{"formula": "amorphous InGaZnO_x (In/Ga/Zn molar ratio 1/4/1)", "case": "H on metal at an O vacancy holding two H (charge 0)", "xc": "HSE06 on r2SCAN geometries", "remark": "such values missed their lab check, which had only other elements; a learned potential made the glass", "²H quadrupole coupling e²qQ/h (C_Q), average magnitude over 4 sites [MHz]": 0.081, "minimum magnitude of the ²H quadrupolar coupling constant C_Q over 4 sites [MHz]": 0.070, "upper end of the range of ²H C_Q magnitudes at 4 sites [MHz]": 0.099, "1σ scatter of absolute ²H C_Q values over 4 sites [MHz]": 0.013}
{"formula": "InGaZnO4 (amorphous, quench rate = 3 K/ps)", "case": "H on metal at interstitial H (charge -1)", "xc": "r2SCAN", "remark": "such values missed their lab check, which had only other elements; a learned potential made the glass; most sites include a lasting rearrangement of the glass; most sites probably have a lower form", "size of the quadrupole coupling C_Q of ²H (mean over the 5 sites where it's bonded to 1 In and 1 Zn) [MHz]": 0.056, "size of the quadrupole coupling C_Q of ²H (mean over the 3 sites where it's bonded to 1 In and 2 Zn) [MHz]": 0.034, "size of the quadrupole coupling C_Q of ²H (mean over the 4 sites where it's bonded to 2 Zn) [MHz]": 0.046}